Within ωB97M-V//PBE0-D3(BJ), the gas-phase reaction WOCl4 + NH3 → WOCl3(NH2) + HCl (remark: not checked against measurements) is found to have a reaction enthalpy at 298 K of 20.3 kJ mol⁻¹, a reaction Gibbs free energy at 298 K and 1 bar of 17 kJ mol⁻¹, a reaction Gibbs free energy at 500 K and 1 bar of 14 kJ mol⁻¹ and a reaction Gibbs free energy at 700 K and 1 bar of 12 kJ mol⁻¹.
the gas-phase reaction HfCpCl3 → HfCl3 + Cp was studied in RPBE//PBE0-D3(BJ) (remark: not checked against measurements), where its reaction enthalpy at 298 K equals 351.9 kJ mol⁻¹.
the gas-phase oxygen transfer Ru(chd)(CO)2 + N2O → RuO(chd)(CO)2 + N2 (chd: 1,3-cyclohexadiene) was studied in ωB97M-V//ωB97X-D3(BJ) (remark: this method missed its lab check on transition metals' reaction enthalpies; a species has a lower, rearranged form), where its enthalpy of reaction at 298 K equals -112.6 kJ mol⁻¹, its Gibbs free energy of reaction at 100 °C and 1 bar equals -115.0 kJ mol⁻¹, its Gibbs free energy of reaction at 200 °C and 1 bar equals -115.7 kJ mol⁻¹, its Gibbs free energy of reaction at 300 °C and 1 bar equals -116.5 kJ mol⁻¹ and its Gibbs free energy of reaction at 400 °C and 1 bar equals -117.4 kJ mol⁻¹.
the gas-phase reaction Ir(Me-amd)(CO)2 → Ir(CO)2 + Me-amd (Me-amd: N,N'-dimethylacetamidinate) was studied in optB88-vdW//PBE0-D3(BJ) (remark: not checked against measurements; spin-orbit coupling is treated only roughly), where its reaction enthalpy at 298 K equals 408.0 kJ mol⁻¹.
the gas-phase reaction Al(OiPr)3 + HF → AlF(OiPr)2 + iPrOH was studied in CCSD(T)//PBE0-D3(BJ) (remark: not checked against measurements), where its reaction enthalpy at 298 K equals -42.7 kJ mol⁻¹.
Within RPBE//PBE0-D3(BJ), the gas-phase reaction AlCp → Al + Cp (remark: not checked against measurements) is found to have a reaction enthalpy at 298 K of 353.4 kJ mol⁻¹.
Within r2SCAN-D4//ωB97X-D3(BJ), the gas-phase ligand exchange MoOF4 + AlH(CH3)2 → MoH(O)F3 + Al(CH3)2F (remark: not checked against measurements) is found to have an enthalpy of reaction at 298 K of -68.6 kJ mol⁻¹.
Within r2SCAN+rVV10//PBE0-D3(BJ), the gas-phase reaction Cu(hfac)2 → Cu(CF3C(O)CHCO)(hfac) + CF3 (hfac: hexafluoroacetylacetonate) (remark: not checked against measurements) is found to have a reaction enthalpy at 298 K of 311.7 kJ mol⁻¹.
Within ωB97M(2)//PBE0-D3(BJ), the gas-phase reaction CF2CO → CF2 + CO (remark: not checked against measurements) is found to have a reaction enthalpy at 298 K of -0.4 kJ mol⁻¹.
Within r2SCAN-D4//PBE0-D3(BJ), the gas-phase reaction Bi(OEt)3 + NH3 → Bi(NH2)(OEt)2 + EtOH (remark: not checked against measurements) is found to have a reaction enthalpy at 298 K of 37.6 kJ mol⁻¹.
Within ωB97M-V//PBE0-D3(BJ), the gas-phase reaction Al(OEt)3 → AlH(OEt)2 + MeCHO (remark: not checked against measurements) is found to have a reaction enthalpy at 298 K of 184.6 kJ mol⁻¹, a reaction Gibbs free energy at 298 K and 1 bar of 131 kJ mol⁻¹, a reaction Gibbs free energy at 500 K and 1 bar of 92 kJ mol⁻¹ and a reaction Gibbs free energy at 700 K and 1 bar of 52 kJ mol⁻¹.
the gas-phase reaction Si2H6 → SiH3SiH + H2 was studied in r2SCAN-D4//PBE0-D3(BJ) (remark: not checked against measurements; the program warned about an electronic state), where its reaction enthalpy at 298 K equals 247.1 kJ mol⁻¹.
the gas-phase ligand exchange SiH3N(CH3)2 + AlCl3 → SiH2ClN(CH3)2 + AlHCl2 was studied in r2SCAN-D4//ωB97X-D3(BJ) (remark: not checked against measurements), where its enthalpy of reaction at 298 K equals 33.8 kJ mol⁻¹.
Within PW6B95-D3(BJ)//ωB97X-D3(BJ), the gas-phase oxygen transfer MoOCl4 + CO → MoCl4 + CO2 (remark: the same calculation in ωB97M-V missed its lab check on transition metals' reaction enthalpies) is found to have an enthalpy of reaction at 298 K of -113.1 kJ mol⁻¹.
Within ωB97M(2)//PBE0-D3(BJ), the gas-phase reaction V(OiPr)4 + NH3 → V(NH2)(OiPr)3 + iPrOH (remark: not checked against measurements) is found to have a reaction enthalpy at 298 K of 57.0 kJ mol⁻¹.
the gas-phase reaction Ti(tBu)(OMe)3 → TiH(OMe)3 + Me2C=CH2 was studied in ωB97M(2)//PBE0-D3(BJ) (remark: not checked against measurements), where its reaction enthalpy at 298 K equals 107.4 kJ mol⁻¹.
Within r2SCAN-D4//PBE0-D3(BJ), the gas-phase reaction RuBr3 + SiH4 → RuHBr2 + SiH3Br (remark: not checked against measurements) is found to have a reaction enthalpy at 298 K of -20.9 kJ mol⁻¹.
Within PW6B95-D3(BJ)//ωB97X-D3(BJ), the gas-phase oxidative addition CoCp(CO) + N2H4 → Co(NH2)2Cp(CO) (remark: the same calculation in ωB97M-V missed its lab check on transition metals' reaction enthalpies) is found to have an enthalpy of reaction at 298 K of -25.6 kJ mol⁻¹.
Within PW6B95-D3(BJ)//ωB97X-D3(BJ), the gas-phase ligand-exchange reaction CuI + Al(CH3)3 → Cu(CH3) + Al(CH3)2I (remark: not checked against measurements) is found to have an enthalpy of reaction at 298 K of 25.2 kJ mol⁻¹.
Within r2SCAN-D4//ωB97X-D3(BJ), the gas-phase ligand-exchange reaction GeH4 + Al(CH3)3 → GeH3CH3 + AlH(CH3)2 (remark: not checked against measurements) is found to have an enthalpy of reaction at 298 K of 19.0 kJ mol⁻¹.
the gas-phase proton-transfer reaction RuOF4 + N2H4 → RuO(NH2NH)F3 + HF was studied in r2SCAN-D4//ωB97X-D3(BJ) (remark: the same calculation in ωB97M-V missed its lab check on transition metals' reaction enthalpies), where its enthalpy of reaction at 298 K equals -139.2 kJ mol⁻¹.
the gas-phase reaction HfEt4 → HfHEt3 + C2H4 was studied in r2SCAN-D4//PBE0-D3(BJ) (remark: not checked against measurements), where its reaction enthalpy at 298 K equals 132.8 kJ mol⁻¹.
the WCl5 + SiCl4 abstraction channel of the gas-phase WCl6 + SiCl3 reaction was studied in ωB97M-V//ωB97X-D3(BJ) (remark: this method missed its lab check on transition metals' reaction enthalpies; strong spin-orbit coupling is left out), where its enthalpy of reaction at 298 K equals -273.2 kJ mol⁻¹, its Gibbs free energy of reaction at 100 °C and 1 bar equals -274.2 kJ mol⁻¹, its Gibbs free energy of reaction at 200 °C and 1 bar equals -274.3 kJ mol⁻¹, its Gibbs free energy of reaction at 300 °C and 1 bar equals -274.4 kJ mol⁻¹ and its Gibbs free energy of reaction at 400 °C and 1 bar equals -274.4 kJ mol⁻¹.
the gas-phase reaction Pt(MeCp)Me3 + NH3 → PtMe3(NH2) + MeCpH was studied in r2SCAN-D4//PBE0-D3(BJ) (remark: not checked against measurements), where its reaction enthalpy at 298 K equals 150.9 kJ mol⁻¹.
the gas-phase reaction Zn(OiPr)2 + NH3 → Zn(NH2)(OiPr) + iPrOH was studied in r2SCAN-D4//PBE0-D3(BJ) (remark: not checked against measurements), where its reaction enthalpy at 298 K equals 22.7 kJ mol⁻¹.
the gas-phase reaction HfCl4 + Si(NH2)(OSiH3)3 → Hf(NHSi(OSiH3)3)Cl3 + HCl (second reactant: a molecular model of an amino group on oxide; surface modeled: silicon oxynitride) was studied in ωB97M-V//ωB97X-D3(BJ) (remark: not checked against measurements; the pair has a much lower bound form, so the molecule may stay on the site instead; the new group bends back onto the metal, which a surface may not allow), where its enthalpy of reaction at 298 K equals 21.1 kJ mol⁻¹, its Gibbs free energy of reaction at 100 °C and 1 bar equals 41.5 kJ mol⁻¹, its Gibbs free energy of reaction at 200 °C and 1 bar equals 47.2 kJ mol⁻¹, its Gibbs free energy of reaction at 300 °C and 1 bar equals 52.8 kJ mol⁻¹ and its Gibbs free energy of reaction at 400 °C and 1 bar equals 58.3 kJ mol⁻¹.
the gas-phase ligand exchange IrH(CO)4 + Al(CH3)3 → Ir(CH3)(CO)4 + AlH(CH3)2 was studied in CCSD(T)//ωB97X-D3(BJ) (remark: not checked against measurements), where its enthalpy of reaction at 298 K equals 69.7 kJ mol⁻¹.
Within r2SCAN-D4//PBE0-D3(BJ), the gas-phase reaction Al(N(CH3)2)(CH3)2 → Al(CH3) + N(CH3)3 (remark: not checked against measurements) is found to have a reaction enthalpy at 298 K of 278.9 kJ mol⁻¹.
the gas-phase reaction PH2(CF3) → PH + CHF3 was studied in r2SCAN-D4//PBE0-D3(BJ) (remark: not checked against measurements), where its reaction enthalpy at 298 K equals 178.6 kJ mol⁻¹.
the gas-phase ligand exchange NiCl2 + AlH3 → NiHCl + AlH2Cl was studied in PW6B95-D3(BJ)//ωB97X-D3(BJ) (remark: not checked against measurements), where its enthalpy of reaction at 298 K equals -14.8 kJ mol⁻¹.
the gas-phase reaction Mo(iPr-amd)3 + NH3 → Mo(NH2)(iPr-amd)2 + HiPr-amd (iPr-amd: N,N'-diisopropylacetamidinato) was studied in ωB97M-V//PBE0-D3(BJ) (remark: not checked against measurements; a ground state's spin is unsure), where its reaction enthalpy at 298 K equals 128.3 kJ mol⁻¹, its reaction Gibbs free energy at 298 K and 1 bar equals 102 kJ mol⁻¹, its reaction Gibbs free energy at 500 K and 1 bar equals 85 kJ mol⁻¹ and its reaction Gibbs free energy at 700 K and 1 bar equals 68 kJ mol⁻¹.
Within PW6B95-D3(BJ)//ωB97X-D3(BJ), the silyl-transfer reaction IrCl3 + Si2H6 → Ir(SiH3)Cl2 + SiH3Cl in the gas phase (remark: not checked against measurements; strong spin-orbit coupling is left out) is found to have an enthalpy of reaction at 298 K of -173.5 kJ mol⁻¹.